When Sr3Ca12Ag (P4/mmm) is calculated with DFT-r2SCAN, the average Bader volume of Sr is 32.8 Å3, the average Bader volume of Ca is 43.3 Å3 and the average Bader volume of Ag is 65.2 Å3. We ran DFT-r2SCAN on intermetallic Mg₈Ir₂In (C2/m, #12) and found that its elastic stiffness C46 is 1.3 GPa. When intermetallic MgIr₂Ga (P4/mmm, #123) is calculated with DFT-r2SCAN, the wavelength at the reflectance minimum is 670 nm and the reflectance at the dip is 40 %. When Ba₂La₂ZnW₂O₁₂ (R3̄, #148) is calculated with DFT-r2SCAN, the formation energy from the elements is -3.0 eV atom⁻¹. We ran r²SCAN + spin-orbit coupling on Rb₂CaCl₃F (Immm, #71) and found that its magnitude of the valence-band spin splitting is 0.00 meV, its valence-band spin-splitting constant is 0.00 eV Å, its spin splitting ΔCB is 0.00 meV and its CB spin-splitting coefficient α is 0.00 eV Å. When intermetallic ScCu (Pnma, #62) is calculated with DFT-r2SCAN, the average Sc Bader charge is 1.49 e and the average Cu Bader charge is -1.49 e. When Rb2MgU2Se6 (C2/m) is calculated with r²SCAN+rVV10, the volume is 32 Å^3/atom. We ran r²SCAN+U on nickel platinum oxide (NiPtO₃) (R3̄, #148) and found that its modulus of the Ni atomic spin moment with SO coupling is 1.66 Bohr magnetons.